Simulation summary

We ran r²SCAN on r²SCAN+rVV10 geometries on a surface Co atom (bonded to H and 9 Co; level with the adsorbate-free surface's top heavy atom; one of 4 alike) beside the adsorbed product of the step SiH3* → SiH2* + H* (earlier: SiH4 dissociates at its bond to H) on bare Co(0001) (coverage 1.19 per nm²) (remark: the product may have lower forms) and found that its Bader charge of Co (ground state) is 0.07 e, its Bader charge of Co (with the core hole, counting its charge) is -0.06 e, its local spin moment of Co (ground state) is 1.84 μB and its local spin moment of Co (with the core hole) is 0.48 μB.